Calculated properties

gaseous CHF2I (name: difluoroiodomethane) was studied in ωB97X-D3(BJ), where its H–C–I angle equals 109 degrees.
Within RPBE//r2SCAN+rVV10, the reaction GeH4(g) → GeH3* + H* (dissociative adsorption) at the two atoms of one dimer (bare Si and bare Si) on clean Si(001)-2×1 at an in-plane strain of −1.5% (periodic surface cell, 2.29 nm²) (remark: r2SCAN+rVV10 missed its lab check on barriers) is found to have an activation barrier relative to the adsorbed state of 0.38 eV, a saddle-point energy relative to the separated reactants of 0.35 eV and a reverse barrier of 2.10 eV.
Within GGA-PBEsol, La/Al co-doped SrTiO3 perovskite (1 La replacing Sr and 1 Al replacing Ti per 4 f.u.) (most stable configuration found, (001)-oriented film, -2% epitaxial strain, P2 symmetry, pseudocubic a ≤ b) (remark: the same calculation in PBEsol on the r2SCAN+rVV10 structure missed its lab check; for one orientation of the dopants) is found to have an electronic dielectric constant along a of 5.66, a high-frequency dielectric constant along b of 5.79 and a high-frequency relative permittivity parallel to the c axis of 5.66.
Within LAK ΔSCF on r2SCAN geometries, a Ga atom (neighbours O at 1.81, 1.84 and 1.92 Å; H at 1.63 Å; nearest metal Zn at 2.95 Å; 1.63 Å from the defect) at an O vacancy holding one H (charge +1; as H on metal; the missing O was bonded to 2 Ga and 1 Zn; nearest metals Zn at 2.0 Å, Ga at 2.5 Å, Ga at 3.3 Å, In at 3.6 Å and In at 3.7 Å) in a-InGaZnO4 (low density, 4.75 g/cc) (remark: not checked against measurements; a learned potential made the glass; includes a lasting rearrangement of the glass; without the cell's charged background, about 0.2 eV higher per unit of positive charge) is found to have a core-electron binding energy shift ΔCEBE of Ga 2p from the Ga mean in the defect-free film of 0.49 eV.
Within r2SCAN+rVV10, Nd-substituted polar orthorhombic Hf0.5Zr0.5O2 with Nd on 18.8% of cation sites and 4.69% of the O sites vacant to compensate it (σ = 0, single SQS configuration, Hf13Zr13Nd6O61) (remark: the polar phase is strongly distorted) is found to have an average clamped static dielectric constant of 26.3, a static dielectric constant for E ∥ a (long axis), clamped cell of 23.1, a strain-clamped static dielectric constant ε_bb of 26.6 and an ε_c at fixed strain (static, polar axis) of 29.3.
Within HSE06 ΔSCF on r2SCAN+rVV10 geometries, a surface O atom (bonded to 3 Hf, and to Si of the adsorbate; 0.2 Å below the adsorbate-free surface's top heavy atom) beside reacted Si2Cl6 (split into Cl4Si2 (on Hf and O) and 2 × Cl (on Hf)) on bare m-HfO2(-111) surface (coverage 0.76 × 10¹⁴ cm⁻²) (remark: its lab check passed, but had no case like this; other products may be lower) is found to have a BE(O 1s) relative to E_vac of the surface prior to adsorption (single-line experimental calibration) of 537.38 eV and a XPS chemical shift of O 1s from the substrate component of 1.90 eV.
Within RPBE//rev-vdW-DF2, an adlayer of SiCl on Si-terminated CoSi2(111) (1.12 nm² cell) (remark: not checked against measurements; lies above a mixture of thinner and denser layers in rev-vdW-DF2) is found to have an average formation energy ΔE_form per adsorbed species at 3.6 adsorbates/nm², with gaseous SiH4, HCl and H2 as references of -1.09 eV and an average formation energy ΔE_form per adsorbed species at 9.0 adsorbates/nm², with gaseous SiH4, HCl and H2 as references of -0.66 eV.
the gas-phase reaction TaCl4(OH) → TaCl3(OH) + Cl was studied in a collision-limit estimate on r2SCAN-D4//PBE0-D3(BJ) (remark: not checked against measurements), where its log10 of the upper-bound first-order rate constant (s⁻¹) in the high-pressure limit at 200 °C equals -24.8, its log10 of the upper-bound first-order rate constant (s⁻¹) in the high-pressure limit at 300 °C equals -17.5 and its log10 of the upper-bound first-order rate constant (s⁻¹) in the high-pressure limit at 400 °C equals -12.3.
gaseous RuI(CO)3⁻ (singlet, anion of: tricarbonyliodoruthenium) was studied in ωB97X-D3(BJ), where its ZPVE equals 0.695 eV, its minimum harmonic frequency ω_min equals 45 cm-1 and its highest harmonic frequency equals 2104 cm-1.
gaseous GaH(OEt) (name: ethoxohydridogallium) was studied in binary-encounter-Bethe (BEB) theory on Hartree-Fock orbitals with an ωB97M-V threshold (remark: not checked against measurements), where its total electron ionization cross section at 10 eV equals 0.263 Å², its total electron ionization cross section at 12 eV equals 0.554 Å², its total electron ionization cross section at 15 eV equals 1.45 Å², its total electron ionization cross section at 20 eV equals 3.57 Å², its total electron ionization cross section at 30 eV equals 6.72 Å² and its total electron ionization cross section at 50 eV equals 9.47 Å².
Within r2SCAN+rVV10, the ligand transfer Cl* + Hacac → acac* + HCl, which hands acac to a top Mg atom (originally bonded to 5 Cl) on MgCl2 surface with (10-14) orientation (1.56 nm^2 surface supercell) (remark: this method missed its lab check on barriers; a higher saddle may lie on the way; a lower path may exist; the saddle may be that of another motion) is found to have an activation barrier relative to the adsorbed state of 1.63 eV, a transition-state energy vs. reactants at infinite separation of 0.33 eV and an E_a,rev (from the adsorbed products) of 0.14 eV.
interstitial Ru in amorphous Al2SiO5 (in charge state -1, E_F = (E_VBM + E_CBM)/2, averaged over the most favourable site per cell) was studied in DD-PBE0 on r2SCAN geometries (remark: not checked against measurements; a learned potential made the glass), where its solution energy (atomic Ru reference) equals 0.12 eV.
Within ωB97M-V//ωB97X-D3(BJ), the gas-phase reaction CHFClBr⁻ (weakly bound complex) → CHFBr⁻ + Cl (remark: not checked against measurements) is found to have a dissociation energy (T = 0 K) of 3.11 eV.
a 5-layer stack of WSe2 in AbA CaC AcA BaB AbA stacking (stacking written from the bottom layer up, anion sites capitalized) was studied in r2SCAN+rVV10 (remark: not checked against measurements), where its interlayer E_bind (per interface) equals 22.21 meV/Å^2, its Δφ (electrostatic potential in vacuum, above minus below) equals 96.5 mV and its out-of-plane 2D polarisation (positive upwards) equals 0.854 pC/m.
An O atom (neighbours Ga at 1.85 Å (which has 4 O), In at 2.12 Å (6 O), In at 2.13 Å (3 O); 3.08 Å from the defect) at an O vacancy (charge +1; the missing O was bonded to 1 In and 2 Ga; nearest metals In at 1.7 Å, Ga at 2.0 Å, Ga at 2.0 Å, Ga at 3.6 Å and Ga at 3.8 Å) in amorphous In-Ga-Zn oxide (In:Ga:Zn = 1:2:1) was studied in LAK on r2SCAN geometries (remark: not checked against measurements; a learned potential made the glass; this form is never the stable one in HSE06), where its oxygen-17 isotropic hyperfine coupling (HFC) equals -34.1 MHz, its ¹⁷O hyperfine coupling A_xx (smallest-magnitude principal value) equals -24.2 MHz, its ¹⁷O hyperfine coupling A_yy (intermediate-magnitude principal value) equals -24.5 MHz and its ¹⁷O HFC tensor principal value of greatest magnitude equals -53.7 MHz.
the elementary step Mo(CH2CHCHCH2)* + * → Mo(CH2CHCCH2)* + H* on Mo(110) was studied in harmonic transition-state theory on rev-vdW-DF2 (remark: this method missed its lab check on barriers; a bond is so stretched that an adsorbate may be little more than its pieces), where its base-10 logarithm of the per-site reverse rate constant in s⁻¹ at 300 °C and unit coverages equals 4.0.
A surface Rh atom (bonded to H and 9 Rh, and to C of the adsorbate; 0.1 Å above the adsorbate-free surface's top heavy atom) beside intact adsorbed CH2 on pristine Rh(111) (coverage 1.01 × 10¹⁴ cm⁻²) was studied in r2SCAN+rVV10 (remark: at best metastable, as a reacted form is lower), where its bond distance R(Rh–H) equals 1.78 Å, its smallest bond length d(Rh–Rh) equals 2.64 Å, its largest bond length d(Rh–Rh) equals 2.73 Å and its Rh–C bond length to the adsorbate equals 2.16 Å.
c-Si (Fd-3m) at a substitutional B doping level of 7.7×10²⁰ cm⁻³ (atomic fraction 1.56%) (neutral dopants in a periodic supercell, undoped r2SCAN lattice parameters, without SOC) was studied in r²SCAN (remark: not checked against measurements), where its hole–dopant scattering potential (rms matrix element × cell volume) for states 0.58 Å⁻¹ apart and 0.29 eV from the band edge equals 30 eV Å³.
Within r2SCAN+rVV10//rev-vdW-DF2, a layer of Br adatoms on C54-TiSi2(131) with Si/Ti termination (lattice constants a < b < c) (cell cross-section 1.11 nm^2) (remark: not checked against measurements; the surface itself rearranges) is found to have an average formation energy per adsorbed species at 10.9 per square nanometre, relative to Br2 in the gas phase of -1.47 eV.
Within B2GP-PLYP-D3(BJ)//ωB97X-D3(BJ), gaseous SrMe2 (name: dimethylstrontium) (remark: not checked against measurements) is found to have a vertical ionisation energy (VIE) of 6.96 eV, an adiabatic ionisation energy of 6.55 eV, an electron affinity (vertical) of 0.61 eV, an EA_ad of 0.70 eV and a negative-ion vertical detachment energy of 0.71 eV.
Within PBEsol on rescaled r2SCAN geometries, interstitial F in hafnium nitride (HfN) [Fm-3m] (P_HF = P_H2 = 1 bar, solid solution only, compounds not considered) (remark: not checked against measurements) is found to have a base-10 logarithm of the solid solubility of fluorine at 100 °C in atoms per matrix atom of -50.2, a base-10 logarithm of the solid solubility of fluorine at 400 °C in atoms per matrix atom of -30.2 and a base-10 logarithm of the solid solubility of fluorine at 800 °C in atoms per matrix atom of -20.8.
the elementary step C2H5* → CH3CH* + H* on the Si-terminated (011) surface of IrSi (axes b < a < c) was studied in RPBE//rev-vdW-DF2 (remark: not checked against measurements), where its ΔE_rxn (species adsorbed separately) equals 0.74 eV.
A Cl atom (in AlClHO; bonded to Al; accepting an H bond from O) of the adsorbed product of the step O-AlCl2* + H2O → O-AlCl(OH)* + HCl (earlier: AlCl3 monomer binds at O-H and loses Cl as HCl) on hydroxylated α-Al2O3(0001) (15.3 bridging OH/nm²) (coverage 0.73 × 10¹⁴ cm⁻²) was studied in PBEsol ΔSCF on r2SCAN+rVV10 geometries (remark: its lab check passed, but had no case like this; the product may have lower forms), where its BE(Cl 2p3/2) relative to E_vac of the surface prior to adsorption (single-line experimental calibration) equals 202.51 eV.
Zr substituting for Si and paired with an Si self-interstitial in zirconium monosilicide (ZrSi) [Cmcm] (lowest-energy configuration found) was studied in RPBE + dilute-defect thermodynamics (remark: not checked against measurements), where its apparent activation energy of defect formation at 300 °C in the perfectly stoichiometric compound equals 7.63 eV, its effective formation energy at 300 °C with 0.2 at.% excess Si equals 9.07 eV and its effective formation energy at 300 °C with 0.2 at.% excess Zr equals 5.53 eV.